Calculated properties

At the DFT (r2SCAN) level, a defect pair of a Zn vacancy and a Zn vacancy (VZn–VZn) in zinc-blende ZnSe (charge state -2) (remark: such values missed their lab check, which had only other elements) shows an initial-state Se 3d core-level binding energy shift relative to the pristine crystal for an atom 1.7 Å from the defect center of 0.02 eV, an initial-state Se 3d core-level shift (CLS) in binding energy vs. pristine bulk, mean over 2 atoms 3.0 Å from the defect centre of -1.44 eV, an initial-state Se 3d core-level shift (CLS) in binding energy vs. pristine bulk, mean over 2 atoms 3.1 Å from the defect centre of -1.42 eV, an initial-state ΔE_B(Zn 2p) w.r.t. perfect crystal (avg. of 2 atoms at r = 3.4 Å from defect center, lower-valued of 2 site types at this r) of -1.07 eV, a Zn 2p BE(defective) − BE(pristine), initial state only, 2-atom mean for the higher-valued of 2 kinds of site at 3.4 Å from the defect centre of -0.54 eV and an initial-state Se 3d core-level binding energy shift relative to the pristine crystal for an atom 3.6 Å from the defect center of 0.07 eV.